First-principles data

Within HSE06, Hf incorporated on the Al sublattice in inverse Heusler AlCoMn2 (1 out of 8) (remark: doubtful: the moment doesn't fit the electron count, so bands are partly filled on this k-mesh) is found to have a calculated HOMO-LUMO gap of 0.000 eV, a total spin magnetic moment of the cell of 16.75 μB and a highest spin magnetic moment among all atomic sites of 3.785 μB.